| Formula | Space group | Method | Density of states at the Fermi energy [per eV per atom] |
|---|---|---|---|
| SrRh₅Sb₃ | Cmcm | r2SCAN | 0.47 |
| YbPdP | I41md | r2SCAN | 1.14 |